r²SCAN predicts that SrCaCu2P2 in P-3m1 has a density of states within about 0.4 eV of the Fermi level of 0.143 states/eV per atom.
GGA-PBEsol gives a scheelite-type BaMoO4(001) slab in I41/a (12.6 Å thick) a surface energy of 0.38 J/m2.
MACE-MPA-0 (machine-learned potential) gives HfAu8 in I4/mmm a volume of 18.3 Å³/atom.
GGA-PBEsol gives the (11-20) surface of CoPdNi2 in R3m (7.7 Å film) a work function of 4.70 eV.
r²SCAN gives a Pt2Pd3Zn2(100) slab in C2/m (8.7 Å thick) a work function of 4.75 eV.
LDA predicts that a neutral Sn_Se center (next to 6 Pb) in Pb3SnSe2Te2 in R3m (32-atom cell, μ_i = μ_i(pure element)) (remark: doubtful) has a formation energy of 2.17 eV.
HSE predicts that SrPdIn2Ga2 in Cmc21 has a bulk modulus of 55 GPa.
r2SCAN+SOC predicts that NaCa3Bi2H in Immm has a formation energy of -0.89 eV/atom.
HSE predicts that a chalcopyrite ZnSnN2(110) slab (10.0 Å thick) has an electron affinity of 4.62 eV.
r²SCAN predicts that SnPbGe3Si in Cm has a density of 5.871 g/cm³, a mean distance to the nearest neighbour of 2.528 Å, a lattice constant a of 14.08 Å, a lattice constant b of 4.219 Å, a lattice constant c of 6.026 Å and a β of the conventional cell of 115.3 °.
r²SCAN gives an Au_In center in InAs (1 out of 16) (remark: doubtful) a substitution energy of 1.77 eV.
r2SCAN+rVV10 gives Ru substituting for Ti in TiPdGe in P31m (1 in 9) a density of states within about 0.4 eV of the Fermi level of 0.648 states/eV per atom.
HISS predicts that the (001) surface of LiO in Pnma (15.4 Å film) has an electron affinity of 0.93 eV.
r²SCAN gives a KIrS2(11-20) slab in R3m (9.2 Å thick) a surface energy of 0.94 J/m2.
LDA predicts that a Zr_Ti center (site 4 of 4) in Hf2Ti4NbN7 in I4mm (x_Zr = 25%) has a density of states within about 0.4 eV of the Fermi level of 0.411 states/eV per atom.
PET-MAD-S 1.6 (machine-learned potential) predicts that Sr4Pt2Cd6AlGa7 in I-42m (remark: doubtful: the cell and its end members may not have kept one structure) has an energy of mixing from Sr2PtCd3Ga4 and Sr2PtCd3Al4 in the P-4m2 structure of 3.248 meV/atom.